Simulation summary

According to r2SCAN shifted to the HSE06 gap, AgHg2GaS4 (I-42m) has a calculated absorption onset relative to the band gap of 0.08 eV, a direct absorption onset at α = 10 μm⁻¹ of 2.58 eV, a direct absorption coefficient at 589 nm of 7.4 per μm and a theoretical maximum power conversion efficiency of a 0.5 μm thick solar cell from direct absorption of 30.9 %. At the r2SCAN shifted to the HSE06 gap + spin-orbit coupling level, Tl5I3Br2 (C2/m) shows a calculated absorption onset relative to the band gap of 0.10 eV, a direct absorption onset at α = 10 μm⁻¹ of 3.01 eV, a direct absorption coefficient at 589 nm of 0.00 per μm and a theoretical maximum power conversion efficiency of a 0.5 μm thick solar cell from direct absorption of 15.4 %. According to r2SCAN+rVV10 shifted to the HSE06 gap, RbPbP (P3m1) has a calculated absorption onset relative to the band gap of 0.11 eV, a direct absorption onset at α = 10 μm⁻¹ of 1.78 eV, a direct absorption coefficient at 589 nm of 20 per μm and a theoretical maximum power conversion efficiency of a 0.5 μm thick solar cell from direct absorption of 25.4 %. At the r2SCAN shifted to the HSE06 gap level, ScInIrO6 (P-31c) shows a calculated absorption onset relative to the band gap of 0.09 eV, a direct absorption onset at α = 10 μm⁻¹ of 1.98 eV, a direct absorption coefficient at 589 nm of 20 per μm and a theoretical maximum power conversion efficiency of a 0.5 μm thick solar cell from direct absorption of 25.4 %.